Computed values

## Ta4N3 (I4/mmm), migration of the Ni_Ta–V_Ta pair, an ordered alloy, rich limits set by the pure elements or spontaneous vacancies, ignoring other compounds
PBEsol on r2SCAN geometries results
remark: the same calculation in r2SCAN missed its lab check; diffusion in real samples may be far faster
activation energy of diffusion with equilibrium vacancies (Ta-rich): 4.74 eV
activation energy of diffusion with equilibrium vacancies (N-rich): 3.73 eV

## LiAg (I4_1/amd), r2SCAN structure
r2SCAN + SOC + Boltzmann transport with a constant relaxation time results
remark: the same calculation in r2SCAN missed its lab check on Hall coefficients for a constant mean free path; the lattice has imaginary phonons at 295 K in one or more functionals; the mean Hall coefficient's sign depends on the scattering that is assumed
ordinary weak-field Hall coefficient at 295 K (negative if electron-like) (field along a): 0.186 ×10⁻¹⁰ m³/C
ordinary weak-field Hall coefficient at 295 K (negative if electron-like) (field along c): 0.207 ×10⁻¹⁰ m³/C
ordinary weak-field Hall coefficient at 295 K (negative if electron-like) (averaged over directions): 0.193 ×10⁻¹⁰ m³/C

## adsorbed cyclo-CH2CH2CH2CH2CH2CH2CH2CH2 on the (0001) surface of ruthenium
r2SCAN+rVV10//rev-vdW-DF2 results
remark: the same calculation in rev-vdW-DF2 missed its lab check
adsorption energy (negative if bound): -1.12 eV
formation energy (against CH4(g) and H2(g)): 5.07 eV

## α-cristobalite SiO2(101) slab with 4.9 single Si–OH groups per square nanometer of surface, reaction O-H* + AlMe2(OiPr) → O-AlMe2* + iPrOH (first ligand exchange), 1.63 nm² cell
HSE06-D3(BJ)//r2SCAN+rVV10 with a ωB97M-V cluster correction results
remark: r2SCAN+rVV10 missed its lab check on barriers
activation barrier (from the adsorbed state): 0.35 eV
transition-state energy (relative to the separated reactants): -1.27 eV
reverse barrier (from the adsorbed products): 0.93 eV
overall barrier (largest rise from any state to a later one, desorption included): 1.33 eV

## free-standing (001) slab of polar orthorhombic (Pca21) HfO2 with 6 cation layers, polar axis c, 1×2 cell, with 1 × (F⁻ added on the positive face and O replaced by F on the negative face) per 52 Å² cell
PBEsol on r2SCAN+rVV10 geometries results
remark: not checked against measurements
energy of the crystal that it was cut from relative to the bulk monoclinic (P21/c) phase: 60.0 meV per cation
vacuum level at the polarization's positive face minus that at its negative face: -0.24 eV

## Si(100)-(2×1) passivated with one H per dimer atom (two per dimer), etch step (*O)(*Si)(*SiH)SiH + H(g) → (*O)(*Si)SiH2 + *SiH• (H• breaking the Si-Si dimer bond; O inserted in one of its back bonds), 1.18 nm² cell
r2SCAN+rVV10 results
length of the new Si-H bond in the product: 1.49 Å

## electron-impact ion-pair formation from gas-phase SiCl3(NH2) giving SiCl2(NH2)⁺ and Cl⁻
ωB97M-V//ωB97X-D3(BJ) results
remark: not checked against measurements
thermochemical threshold energy at 0 K: 8.13 eV

## gas-phase reaction CH3CHCHC(CH3)O → CH3CHCHCO + CH3
a collision-limit estimate on ωB97M-V//PBE0-D3(BJ) with Lindemann falloff results
remark: not checked against measurements
log10 of an upper bound on the rate constant in s⁻¹ (300 °C, in 100 Pa of N2): -12.9

## SiC (P6_3mc), 4H polytype, in shear on (10-10) along [0001], other stresses relaxed
r²SCAN results
remark: this method missed its lab check; the crystal gives way abruptly
ideal shear strength (first peak of the true stress): 38.0 GPa

## cubic Sc2O3 (Ia-3), Li interstitial (Li_i), in the lowest form on its migration path
PBEsol results
remark: a rival form or path lies close; not checked against measurements
relaxation volume (charge +1, Fermi level at the valence band top): 4.7 Å³
relaxation volume (charge +1, Fermi level at the conduction band bottom): 5.7 Å³

## CH2CH adsorbed on Al/Sc-terminated Al3Sc(111)
optB88-vdW//rev-vdW-DF2 results
remark: the same calculation in rev-vdW-DF2 missed its lab check
formation energy (against CH4(g) and H2(g)): 1.96 eV

## HfO2 (monoclinic, (010) orientation) between TiN(001) electrode layers, Hf atom (bonded to 1 H at 1.95 Å, 5 O at 2.01 to 2.50 Å and 1 N at 2.52 Å; bonded to the added H; 2.6 Å into the monoclinic HfO2(010) from the electrode's outer plane) at H on O's site (1.8 Å into the monoclinic HfO2(010) from the electrode's outer plane) in a stack
r2SCAN ΔSCF results
remark: atoms' shifts narrowly missed their lab check; one small model of the interface; the stack has a lower, rebuilt form; a final state screened by an electron from the metal, up to 1 eV under the poorly screened one; the oxide's binding energies are probably too high
difference of the Hf 4f binding energy from that of gaseous HfF4 (the solid's counted from the Fermi level, and the gas's from the vacuum level): -8.13 eV

## β-Si3N4 (P63/m), Zn on Si's site, charge -2, no free-carrier scattering, 1e20 defects/cm³, averaged over directions
HSE06 (partly with r2SCAN force constants) + T-matrix and Boltzmann transport results
remark: the same calculation in r2SCAN missed its lab check on dopants that give free carriers; the defect's scattering is probably a little low; may not be converged in the phonon mesh; this method makes the pure crystal's conductivity far too high
lattice thermal conductivity at 300 K (with only the defect's force-constant change): 104 W/(m K)

## scandium-doped Hf0.5Zr0.5O2 in the polar Pca2_1 phase, Sc on 6.25% of cation sites with compensating V_O on 1.56% of O sites, (001) film at -2% biaxial strain, one quasi-random Hf15Zr15Sc2O63 cell, uniform polarization reversal with the polar and spacer layers swapping roles
HSE06 on r2SCAN+rVV10 geometries results
theoretical band gap (at the transition state): 5.4 eV

## gas-phase reaction [AlCl2(SMe)]2 → 2 AlCl2(SMe)
PBE0-D3(BJ) results
remark: not checked against measurements
dissociation enthalpy at 298 K: 216.9 kJ/mol
reaction entropy at 298 K and 1 bar: 203 J/(mol K)

## amorphous indium gallium zinc oxide with an atomic ratio of In:Ga:Zn = 1:3:2, Zn atom (bonded to 4 O at 1.87 to 2.06 Å), defect-free, quenched sample 3
LAK on r2SCAN geometries results
remark: such values missed their lab check; a learned potential made the glass
quadrupole coupling C_Q of ⁶⁷Zn: 27.1 MHz

## the gas-phase reaction MoCl5 + SiH(OSiH3)3 → MoHCl4 + SiCl(OSiH3)3, second reactant: a molecular model of a hydride; surface modeled: silica
transition-state theory with Eckart tunneling on r2SCAN-D4//ωB97X-D3(BJ) results
remark: not checked against measurements
log10 of the rate constant in cm³ molecule⁻¹ s⁻¹ (100 °C, high-pressure limit): -21.6
log10 of the rate constant in cm³ molecule⁻¹ s⁻¹ (200 °C, high-pressure limit): -20.5
log10 of the rate constant in cm³ molecule⁻¹ s⁻¹ (300 °C, high-pressure limit): -19.7
log10 of the rate constant in cm³ molecule⁻¹ s⁻¹ (400 °C, high-pressure limit): -19.1

## zincite (ZnO), oxygen–zinc divacancy (VO–VZn), charge +2, spin 1, about Cs symmetry, nucleus: O with 4 Zn at 1.95 to 1.98 Å, 3.04 Å from the atom with the most spin, mean of 2 alike, the lower in isotropic coupling's size of 2 such
r2SCAN on HSE06 geometries results
remark: in a test radical the isotropic part was over 25% off the all-electron value
isotropic ¹⁷O hyperfine coupling a: -2.02 MHz
axial ¹⁷O hyperfine coupling b (A∥ = a + 2b): -3.32 MHz

## MoPt2-type VNi2
RPBE + Boltzmann transport results
remark: the same calculation in r2SCAN missed its lab check
phonon-limited resistivity at 295 K (along a): 11.1 μΩ cm
phonon-limited resistivity at 295 K (along b): 14.7 μΩ cm
phonon-limited resistivity at 295 K (along c): 45.8 μΩ cm
phonon-limited resistivity at 295 K (averaged over directions): 16.7 μΩ cm

## reaction [Si(C6H6O7)(OH)3]⁻(aq) ⇌ [Si(C6H5O7)(OH)3]²⁻(aq) + H⁺(aq), ligand, in any protonation state: citrate
PBE0-D3(BJ)/SMD//B3LYP-D4 with no outer waters and a literature proton hydration energy results
remark: the same calculation in ωB97M-V/SMD missed its lab check; the method's mean absolute error on like measurements is 4.1 log units
pKa at 25 °C: 7.4

## Ruddlesden-Popper Ca4Sn3O10, stress-free, space group P21/c, the ideal Ruddlesden-Popper cell's axes a ≤ b
PBEsol on r2SCAN+rVV10 geometries results
remark: this method missed its lab check; the Ruddlesden-Popper cell can't hold tilts that may lower it
optical permittivity along a: 4.17
optical permittivity along b: 4.17
optical permittivity along c: 4.12

## low-density a-InGaZnO4 (ρ = 5.24 g/cm³), O atom (bonded to 1 In, 1 Ga and 1 Zn; 3.97 Å from the defect) at an O vacancy holding one H (charge -1; as H on metal; the missing O was bonded to 2 Ga and 1 Zn; nearest metals Ga at 2.0 Å, Ga at 2.2 Å, In at 2.6 Å, Zn at 2.6 Å and Ga at 3.3 Å)
HSE06 on r2SCAN geometries results
remark: such values missed their lab check; a learned potential made the glass; it may ionize in a larger cell; metals trap two of the electrons, and in HSE06 such forms are almost never as stable as charge +1
quadrupole coupling C_Q of ¹⁷O: 5.06 MHz

## transition state in the aqueous oxidation of the Si-B bond of Si(OH)3-BH3⁻ (a cluster model of boron-doped silicon) by H2O2, 3 further explicit waters, etchant at 1 mol/L, one-step oxidation; at this point: Si-O forms, B-O forms, Si-B breaks, O-O breaks and H transfer
ωB97M-V/SMD//B3LYP-D4 results
remark: probably too high, as this functional overestimates saddles with a long O-O bond
Si-B Wiberg bond order (bond to the leaving group): 0.73
intrinsic atomic orbital charge on the central Si: 1.63 e
intrinsic atomic orbital charge on the leaving B: -0.68 e
Si-O Wiberg bond order (forming bond): 0.30

## Si3≡Si• dangling bond near the SiO2/Si(001) interface, model 3, 0.8 Å into the Si from interface 2, total charge -1, reaction: Si-H + H in a bond of the channel → bare Si + H2
r2SCAN + transition-state theory with a kT/h prefactor results
remark: one path at one site in one model; the bonds that change differ from those named; the reactants have a lower arrangement; the same calculation in HSE06 missed its lab check
log10 of the zero-point-corrected forward rate per second (at 125 °C): 4.3
log10 of the zero-point-corrected forward rate per second (at 400 °C): 8.1

## amorphous Al2O3 with 7.2 OH/nm², Mo(CO)6 adsorbed on a full inhibitor layer of (dimethylamino)trimethylsilane (bound by SiMe3(NMe2) + H* → SiC3H9* + C2H7N; 2.7 per nm²), less one molecule per cell,, 1.11 nm² cell, gas at 10 Pa
transition-state theory on HSE06-D3(BJ)//r2SCAN+rVV10 results
remark: not checked against measurements; one patch of a glass that a learned potential made; the slab has a lower form; with estimated vibrations
log10 of the equilibrium fractional coverage by the intact molecule, ignoring reactions (250 °C): -6.2

## hexagonal La2O3(0001) surface with a hydroxyl density of 10.0 OH/nm², HfCl4 adsorbed, 1.20 nm² cell
transition-state theory on rev-vdW-DF2//r2SCAN+rVV10 results
remark: not checked against measurements; includes a rearrangement of the surface; the slab has a lower form; the surface has many forms, and lower ones may exist
Arrhenius activation energy of molecular desorption (250 °C): 3.33 eV
log10 of the rate constant of molecular desorption in s⁻¹ (150 °C): -20.7
log10 of the rate constant of molecular desorption in s⁻¹ (250 °C): -13.1
log10 of the rate constant of molecular desorption in s⁻¹ (350 °C): -8.0
log10 of the rate constant of molecular desorption in s⁻¹ (450 °C): -4.3

## dissociative electron attachment to gas-phase SnOCl2 yielding Cl⁻ and SnOCl
B2GP-PLYP-D3(BJ)//ωB97X-D3(BJ) results
remark: not checked against measurements
thermochemical threshold energy at 0 K: -0.63 eV

## samarium-doped ZrO2 in the polar Pca2_1 phase, Sm on 6.25% of cation sites with compensating V_O on 1.56% of O sites, stress-free, one quasi-random Zr30Sm2O63 cell, uniform polarization reversal with oxygen crossing the cation planes, through Pbcm
r²SCAN results
remark: not checked against measurements
switching barrier: 138.4 meV per formula unit
energy of the reversed state relative to the start, with the dopants left in place: 3.8 meV per formula unit
spontaneous polarization (half the charge switched along c): 67.6 μC/cm²

## a-In-Zn-O (cation ratio In:Zn = 1:1), Zn atom (bonded to 4 O; 2.13 Å from the defect) at an O vacancy holding one H (charge -1; as H on metal; the missing O was bonded to 2 In and 1 Zn; nearest metals In at 1.9 Å, Zn at 2.1 Å, In at 2.2 Å, In at 3.2 Å and Zn at 3.6 Å)
r²SCAN results
remark: such values missed their lab check; a learned potential made the glass; the structure isn't a minimum in HSE06; it may ionize in a larger cell; metals trap two of the electrons, and in HSE06 such forms are almost never as stable as charge +1
quadrupole coupling C_Q of ⁶⁷Zn: 17.2 MHz
field-gradient asymmetry η: 0.81

## wurtzite AlN with 37.5% Zn and 12.5% Mo on the cation sublattice, stress-free, one quasi-random Al24Zn18Mo6N48 cell
r2SCAN+rVV10 results
remark: only r2SCAN+rVV10 found the lowest electronic state; an electronic state is unsure
density: 4.695 g/cm³

## gaseous Ni(CO)3(SMe2), name: tricarbonyl(dimethyl sulfide)nickel
ωB97M-V//ωB97X-D3(BJ) results
remark: not checked against measurements
anion vertical detachment energy (the anion is in loosely held pieces): 1.25 eV

## a free-standing (100) film of 6 cation layers cut from non-polar orthorhombic (Pbcn) Hf0.5Zr0.5O2, indexed on a 4.9 × 5.7 × 5.2 Å cell, Hf and Zr in alternate planes, at -1.5% biaxial strain, bare
one-shot HSE06 on r2SCAN+rVV10 orbitals and geometries results
remark: this method missed its lab check; it may have no barrier to the lower form; only metastable; the k-mesh can miss a band edge
ionisation energy (from the bulk band edge, face with the higher vacuum level): 9.10 eV
ionisation energy (from the bulk band edge, face with the lower vacuum level): 8.66 eV